First-principles data

We ran r2SCAN on Si2CGe (No. 115) and found that its mean atomic volume is 15.1 Å³ per atom.